First-principles data

[HSE06 (partly with r2SCAN force constants) + T-matrix and Boltzmann transport] zinc-blende silicon carbide, Ca_C center, off-centre Ca configuration with q = +2, phonon–electron scattering omitted (remark: the same calculation in r2SCAN missed its lab check on dopants that give free carriers; the defect's scattering is probably a little low; may not be converged in the phonon mesh; from a small supercell, whose images affect the defect strongly): 300 K lattice thermal conductivity at a defect density of 1E17 cm-3 = 537 W m-1 K-1, lattice thermal conductivity (LTC) with 1 × 10^18 defects/cm^3 at room temperature = 510 W m-1 K-1, κL at room temperature with 1 × 10¹⁹ defects/cm³ = 387 W m-1 K-1, lattice contribution to the thermal conductivity at room temperature with 1 × 10²⁰ defects per cm³ = 187 W m-1 K-1